DFT results

Within DFT-PBE, the (11-20) surface of CaGa2As2 (R-3m) (8.1 Å film) is found to have a γ_surf of 0.68 J/m².
Within DFT-PBE, the Ag₂Li (0001) surface (P-3m1) (20.6 Å thick) is found to have a γ_surf of 0.56 J/m².
Within DFT (LDA), the Co₂Mn (0001) surface (P-3m1) (17.6 Å thick) (remark: doubtful) is found to have a γ_surf of 2.76 J/m².
Within DFT-PBEsol, the CdAgSb (1 1 0) surface (F-43m) (4.6 Å thick) is found to have a γ_surf of 0.59 J/m².